{"formula": "neutral hydrolysis in water of the Hf–O bond in the Hf silicate cluster model HfF3–OSi(OH)3", "case": "3 extra explicit H2O, pure water, hydrolysis reaction", "xc": "PBE0-D3(BJ)/SMD//B3LYP-D4", "remark": "this method missed its lab check; includes the metal's uptake of water; the metal may hold too few waters; forms with a further bridge, which can be much lower, were left out", "Gibbs energy of activation Δ‡G from separated reactants (hafnium–oxygen bond cleavage, T = 25 °C) [kJ mol⁻¹]": -14.5}
{"formula": "amorphous indium-zinc oxide (5:1 In:Zn)", "case": "In atom (neighbours O at 2.04, 2.11, 2.31 and 2.39 Å; H at 1.78 Å; nearest metal In at 3.23 Å; 1.78 Å from the defect) at an O vacancy holding one H (charge +1; as H on metal; the missing O was bonded to 3 In; nearest metals In at 2.1 Å, In at 2.3 Å, In at 2.4 Å, Zn at 3.1 Å and In at 3.8 Å)", "xc": "r²SCAN", "remark": "not checked against measurements; a learned potential made the glass; without the cell's charged background, about 0.2 eV higher per unit of positive charge; with the core hole its sign may differ", "In 1s XPS binding energy shift (initial-state approximation) referenced to the mean of all In sites in the defect-free film [eV]": 0.62, "initial-state indium 1s core-electron binding energy minus that of the same atom without the defect [eV]": 0.43}